Task: estimate the DFT-r2SCAN result for RuLaGe (space group P6₃/mmc).
Answer: ρλ along the c-axis 17.95 10⁻¹⁶ Ω m²

Q: What does DFT-r2SCAN give for AlMg₃Ba₂ (space group R3̄m)?
A: The ρλ along the c-axis is 15.14 10⁻¹⁶ Ω m².

Q: What does DFT-r2SCAN give for SnPt₂ZnSr (space group I4̄m2)?
A: The ρλ along the c-axis is 17.25 10⁻¹⁶ Ω m².

Task: estimate the DFT-r2SCAN result for PdCu₂Ti₃ (space group P4/mmm).
Answer: ρλ along the c-axis 10.05 10⁻¹⁶ Ω m²

Q: What does DFT-r2SCAN give for CuLaCa₂Ba (space group P4/mmm)?
A: The ρλ along the c-axis is 18.18 10⁻¹⁶ Ω m².

Q: What does DFT-r2SCAN give for YTiNb2Ge2 (space group P4mm) (on the lattice of YScNb2Ge2)?
A: The ρλ along the c-axis is 23.88 10⁻¹⁶ Ω m².

Q: What does DFT-PBEsol give for SnMg (space group P6̄m2)?
A: The ρλ along the c-axis is 8.036 10⁻¹⁶ Ω m².

Q: What does DFT-r2SCAN give for ZnCuTi₄ (space group P4/mmm)?
A: The ρλ along the c-axis is 20.88 10⁻¹⁶ Ω m².